DFT results

OH on GaN(0001) with 0.75 Cl per top Ga atom, coverage 0.95 per nm², reacted: its O on 2 Ga, Cl came loose from the slab, and in the surface 3 Ga-Cl bonds opened by ωB97M-V//r2SCAN+rVV10 (remark: not checked against measurements; the slab has an unscreened polarization field; other products may be lower) → reactive adsorption energy from the gas (negative if exothermic) -1.31 eV